Calculated properties

crystal & symmetry & system & theory & D(E) averaged from about 0.2 eV below to about 0.2 eV above E$_F$ [states/eV per atom] \\
\hline
orthorhombic Si$_3$C & Cmcm & (001) surface, 6.6 Å film & DFT-r2SCAN & 0.515 \\